DFT results

| formula | symmetry | system | functional | remark | result |
|---|---|---|---|---|---|
| amorphous HfO2 with 6.7 F/nm² | - | etch step *HfF5 + *O + HF(g) + H2O(g) → *HfF5-F + *O-H + H2O(g) (HF splitting its H-F bond over HfF5 and O, with H2O as the proton's relay), at a site where one Hf atom starts bonded to F at 1.89, F at 2.06, F at 2.09, F at 2.15, F at 2.16, O at 1.96 Å, 1.19 nm² cell | RPBE//r²SCAN+rVV10 | not checked against measurements; a barrierless path may exist; a higher saddle may lie on the way; a lower path may exist; one patch of a glass that a learned potential made; one site of one small amorphous model; the saddle may be that of another motion; the surface is metastable, as it has a lower form | energy barrier from the adsorbed state 0.79 eV; relative energy of the transition state, with the separated reactants as zero -0.20 eV; reverse activation energy from the adsorbed products 0.61 eV |
| InGaZnO4 (amorphous, low density, 5.53 g/cm³) | - | Ga atom (bonded to 4 O; 3.89 Å from the defect) at an O vacancy holding one H (charge -1; as H on metal; the missing O was bonded to 1 In, 1 Ga and 1 Zn; nearest metals Zn at 1.8 Å, In at 2.4 Å, Ga at 2.8 Å, In at 2.9 Å and Zn at 3.0 Å) | HSE06 on r²SCAN geometries | such values missed their lab check; a learned potential made the glass; metals trap two of the electrons, and in HSE06 such forms are almost never as stable as charge +1; includes a lasting rearrangement of the glass | ⁷¹Ga NMR quadrupolar coupling parameter C_Q -16.7 MHz |
| bare TiN(100) slab | - | bis(ethylcyclopentadienyl)ruthenium adsorbed on a full inhibitor layer of thiophene (bound by thiophene → C4H3S* + ½ H2; 3.9 per nm²), 1.78 nm² cell | r²SCAN+rVV10 | - | minimum H(molecule)–C(inhibitor) distance 2.59 Å; h(Ru) of the precursor above the uppermost heavy atom of the unperturbed layer 2.1 Å; total Bader charge of the adsorbed molecule -0.03 e |
| gaseous Hf(vinyl)(OMe)3⁻ | - | doublet, anion of: trimethoxo(vinyl)hafnium | ωB97X-D3(BJ) | the ion is at best metastable | lowest Hirshfeld spin density on a single methoxy group 0.03; highest Hirshfeld spin population on any one OMe ligand 0.09 |
| Al3Sc | Pm-3m | nitrogen trapped by the aluminum vacancy, N next to 3 Al and 2 Sc, including the vacancy's formation, N taken from NH3 with release of H2, removed Al referred to the pure element | PBEsol on rescaled r²SCAN geometries | not checked against measurements | solution energy E_sol excluding zero-point energy 1.48 eV; solution energy including r2SCAN zero-point energy 1.07 eV |
| ZnO(10-10) (wurtzite, hydroxylated, terminal OH 3.0/nm², bridging OH 3.0/nm², H2O 3.0/nm²) | - | band of the wag of OH2 bonded to Zn (mixed with the rock of OH2 bonded to Zn; 4 modes per cell), 1.3 nm² cell | rev-vdW-DF2 | such values missed their lab check in r2SCAN+rVV10 | harmonic freq. (intensity-weighted avg.) 1043 cm-1 |
| production of OH⁻ plus AlCl2 by dissociative attachment of a free electron to vapor-phase AlCl2(OH) | - | - | PBE0-D3(BJ)//ωB97X-D3(BJ) | not checked against measurements | thermochemical onset at 0 K 3.59 eV |
| polar orthorhombic (Pca21) Hf0.5Zr0.5O2 with Ti on 25% of the cation sites | - | stress-free, one quasi-random Hf12Zr12Ti8O64 cell, uniform polarization reversal with the polar and spacer layers swapping roles | r²SCAN+rVV10 | not checked against measurements | polarization reversal barrier 16.9 meV per formula unit; energy of the switched state relative to the initial state, with the dopant sites unchanged -12.9 meV per formula unit; Ps = ΔP/2 along the c axis 44.8 μC/cm² |